[LDA on r2SCAN+rVV10 geometries] freestanding (001)-oriented ZrO2 thin film 4 cation layers thick, cut from the ferroelectric orthorhombic Pca2_1 phase, polar axis ∥ c, adsorbate-free, P+ and P− faces refer to the as-cut slab (remark: not checked against measurements): parent bulk phase energy with the monoclinic (P21/c) bulk set to zero = 40.1 meV per cation